a shorted capacitor of tetragonal (P42/nmc) HfO2 (100) between Pt(110) electrodes, 8 cation planes thick, clamped to the polar phase's lattice, pseudocubic indices, fourfold axis in the plane along the polar phase's long axis, fcc Pt strained to fit the film, abrupt single-domain model by r2SCAN+rVV10 (remark: not checked against measurements; the electrode is strained by up to 6.2%; the film didn't stay uniform, so its phase and any polarization are only the starting ones; an electrode reconstructed; an electrode reconstructed in the reference capacitor) → energy relative to the same capacitor with a polar film 70 meV per formula unit